DFT results

With SevenNet-l3i5 (machine-learned potential), we obtain for a neutral Cl vacancy (site 1 of 3) in BaGdCl5 [C2/c] (28-atom cell, from the pure elements) an energy of formation of 2.7 eV.
Calculations on neutral H in an interstitial position (H$_{i}$) in trigonal InMnGaF$_{6}$ [P312] (27-atom cell) with OFR2 yield a M$_{tot}$ per cell of 14 Bohr magnetons and a largest on-site spin moment of 4.557 Bohr magnetons.